Computed values

AFQMC on the volume (with the RPA's size correction and r2SCAN+rVV10's curve) run on Fr2Te (space group P63/mmc, #194) finished: bulk modulus by AFQMC = 14 GPa, volume by AFQMC = 49.28 Å³ per atom
DFT (r2SCAN) run on Zn3GaN3 (space group Cmc21) finished: calculated least direct gap = 0.19 eV
r2SCAN+rVV10 run on LaVP2 (space group Pcca, #54) finished: density = 5.10 g/cm³, energy above competing phases = 83 meV/atom, cohesive energy = 5.36 eV/atom, states at Fermi level = 0.25 per eV per atom
DFT (r2SCAN) run on SrPtSe2 (space group C2/m) finished: volume = 27 Å³/atom
hybrid DFT (HSE06) run on Na8CeZr3O12 (space group C2, #5) finished: formation energy = -2.6 eV/atom
DFT (r2SCAN) run on Mn2Ir (space group Cmcm, #63), (001) facet finished: work function = 4.3 eV
r2SCAN+U run on Ba2Ni2O5 (space group R32, #155) finished: shear modulus = 21 GPa, Young's modulus = 58 GPa
DFT (r2SCAN) run on Co4Rh5Pt (space group Amm2) finished: density = 12.04 g/cm³, energy above competing phases = 42 meV/atom, cohesive energy = 5.19 eV/atom, states at Fermi level = 0.91 per eV per atom
DFT (PBEsol) run on Pd5Te (space group C2/m, #12) finished: volume = 16 Å³/atom
DFT (r2SCAN) run on LaRhB (space group P213, #198) finished: volume = 18 Å³/atom
DFT (r2SCAN) run on Pd2Cu (space group Pnma, #62) finished: density = 11.03 g/cm³, cohesive energy = 4.10 eV/atom, states at Fermi level = 0.827 per eV per atom
DFT (r2SCAN) run on ThFe2B2 (space group I4/mmm, #139) finished: density = 9.32 g/cm³, energy above competing phases = 61 meV/atom, cohesive energy = 5.81 eV/atom, states at Fermi level = 0.46 per eV per atom
DFT (r2SCAN) run on NdMo2O7 (space group Cmcm, #63) finished: density = 5.83 g/cm³, energy above competing phases = 86 meV/atom, states at Fermi level = 0.13 per eV per atom
r2SCAN+U run on Ge3MoO6 (space group R-3, #148) finished: density = 4.83 g/cm³, energy above competing phases = 117 meV/atom
r2SCAN+rVV10 run on NiBTe3 (space group C2/m, #12) finished: net magnetic moment = 0.0 μB/atom
DFT (r2SCAN) run on Cd4BeO5 (space group Cmc21) finished: volume = 13 Å³/atom